DFT results

3-atom Fe cluster on α-cristobalite SiO2(101) at 4.9 F nm⁻², lowest form found, unreacted with the surface | DFT (PBEsol) (remark: the same calculation in r2SCAN+rVV10 missed its lab check; rests on an intact structure that is metastable against reacting with the surface; a cluster changed between flat and heaped in this method; the flat form isn't level) | energy per atom to break the cluster up completely into isolated adatoms on the surface: 2.31 eV | energy required to detach a single atom from the cluster onto the bare surface as an isolated adatom: 3.46 eV | energy per atom relative to the bulk metal: 3.25 eV | average binding energy per atom of the supported cluster, free-atom reference (positive = bound): 2.40 eV
5-atom W cluster on CH3-terminated Si(111), with one CH3 per top-layer Si atom, lowest form found, unreacted with the surface | rev-vdW-DF2 (remark: the same calculation in r2SCAN+rVV10 missed its lab check; the intact adatom is only metastable; rests on an intact structure that is metastable against reacting with the surface) | energy per atom to break the cluster up completely into isolated adatoms on the surface: 4.56 eV | energy required to detach a single atom from the cluster onto the bare surface as an isolated adatom: 6.65 eV
adsorbed titanium cluster of 6 atoms on single-layer MoS2, lowest form found, unreacted with the surface | HSE06+D3(BJ)//r2SCAN+rVV10 (remark: the same calculation in r2SCAN+rVV10 missed its lab check; the intact adatom is only metastable; rests on an intact structure that is metastable against reacting with the surface) | energy per atom to break the cluster up completely into isolated adatoms on the surface: 1.02 eV